Simulation summary

| formula | space group | case | method | remark | result | lab value |
|---|---|---|---|---|---|---|
| Ca4Bi3SbSe8F4 | I4mm | - | r²SCAN+D3(BJ) | - | volume 23.2 Å³/atom | - |
| Y4TeSe2 | R-3m | neutral selenium-site vacancy, 28-atom cell, from the pure elements | DFT-PBEsol | - | formation energy 4.31 eV | - |
| Mg2SiO4 (magnesium orthosilicate) | Cmc2_1 | tellurium on the magnesium site (4-fold site), 1 in 20 | r²SCANh | - | theoretical widest gap near the Fermi level 3.718 eV; theoretical gap between filled and empty levels 3.718 eV | undoped Mg2SiO4 (forsterite, Pnma): band gap = 8.7 eV (300 K, normal-incidence specular reflectance) |
| FeAl2 | Fd-3m | neutral aluminum-site vacancy (12-fold site), 24-atom cell | PBEsol+SOC | - | density of states within about 0.4 eV of the Fermi level 0.726 states/eV per atom | - |
| ordered Al0.25In0.25Ga0.5As | P-42m | - | DFT-PBEsol | - | highest zone-centre vibration of the computed cell 348.4 cm⁻¹; energy of mixing from AlGa3As4 and AlIn3As4 in the P-43m structure 11.85 meV/atom | - |
| MgCd2Te3 | P3m1 | neutral cadmium-site vacancy (site 4 of 4), 36-atom cell, from the pure elements | DFT (r2SCAN) | - | formation energy 3.10 eV | - |
| MgYPd | Pnma | (001) surface, 17.1 Å film | BEEF-vdW | doubtful: it includes the strain energy of another functional's geometry | surface energy 1.21 J/m2 | - |
| SrMoO4 (strontium molybdate) | Cmcm | (100) slab, 7.6 Å film | DFT-PBEsol | - | electron affinity 3.37 eV | - |
| ordered Mg0.5Zn0.5SiSbAs | C2 | - | DFT-PBEsol | - | longitudinal speed of sound in a polycrystal 4.631 km/s; transverse speed of sound in a polycrystal 2.517 km/s; elastic Debye temperature 285.1 K | - |
| K2HgSnSe4 | I-42m | neutral selenium-site vacancy, 32-atom cell, from the pure elements | hybrid DFT (HSE06) | doubtful: it includes the strain energy of another functional's geometry | formation energy 1.34 eV | - |
| CdZn4Se3Te2 | Imm2 | (010) surface, 4.2 Å film | N12-SX | - | theoretical smallest direct gap 2.580 eV | - |
| PuIn(110) surface | P4/mmm | 13.2 Å film | DFT (LDA) | - | density of states within about 0.2 eV of the Fermi level 2.907 states/eV per atom; spin polarisation near the Fermi level 82.29 %; largest spin moment on one atom 5.062 μB | - |
| Au2Ag7Sn3 | Amm2 | Li substituting for Au, 1 in 6 | hybrid DFT (HSE06) | doubtful | density of states within about 0.4 eV of the Fermi level 0.279 states/eV per atom | - |
| Nb2VAu | P4/mmm | - | MACE-MPA-0 (machine-learned potential) | - | formation energy -0.03 eV/atom | - |
| La2LuScO6 | P3m1 | - | hybrid DFT (HSE06) | - | theoretical band gap 5.18 eV | - |
| NiAgCu4 | P-3m1 | (10-10) surface, 6.7 Å film | SevenNet-l3i5 (machine-learned potential) | - | surface energy 1.20 J/m2 | - |
| NdRu2CP | Cmcm | - | DFT-PBEsol | - | density of states within about 0.4 eV of the Fermi level 1.417 states/eV per atom; spin polarisation near the Fermi level 70.03 %; largest spin moment on one atom 2.922 μB | - |
| Pd (palladium) | Fm-3m | substitutional tantalum, 1.85% Ta | DFT (r2SCAN) | - | lattice constant a 3.910 Å; mean distance from the doped site to its 12 nearest neighbours 2.729 Å; change in volume per atom 0.095 % | - |
| BaMg4GeSi2 | P4/mmm | neutral Ba vacancy, 32-atom cell, from the pure elements | DFT (r2SCAN) | - | formation energy 3.20 eV | - |
| ordered In0.4Ga0.6As0.2Sb0.8(010) surface | Imm2 | 6.6 Å film | r²SCAN+D4 | - | ionization potential 4.65 eV | - |
| Ag6Zn6Sn | C2/m | - | DFT (r2SCAN) | doubtful: a label or description may not fit the structure that was computed | lattice constant a 10.69 Å | - |
| MgHf2Zr | P4mm | - | SCAN+rVV10 | - | density of states within about 0.2 eV of the Fermi level 0.915 states/eV per atom; mean Fermi velocity 2.876 10⁵ m/s | - |
| Al2CO (aluminum monoxycarbide) | I-42d | - | GAM | - | elastic constant C13 101.9 GPa; elastic constant C33 256.6 GPa; elastic constant C44 127.0 GPa; Poisson's ratio (Hill average) 0.250 | - |
| Ba3Pb2Nb4O15 | P3m1 | - | hybrid DFT (HSE06) | - | lattice constant a 5.752 Å; lattice constant c 11.70 Å; density 7.124 g/cm³; mean distance to the nearest neighbour 2.061 Å; mean distance from Ba to its 12 nearest neighbours 2.882 Å | - |